DFT results

Calculations on the band of the rock of CH3 bonded to Si (mixed with the symmetric Si-O stretch of O bonded to two Si; the 2nd highest in wavenumber of 3 such; 2 modes per cell) at the reacting site after the step O-H* + O-SiMe2(NMe2)* → (O)2SiMe2* + HNMe2 (earlier: SiMe2(NMe2)2 binds at O-H and loses NMe2 as HNMe2) on SiO₂ (amorphous, surface OH: 4.1 nm⁻²) (1.5 nm² cell) with rev-vdW-DF2 (remark: not checked against measurements; one small patch, and a learned potential made the glass; the product may have lower forms) yield an out-of-plane IR intensity per cell of 0.4 km/mol.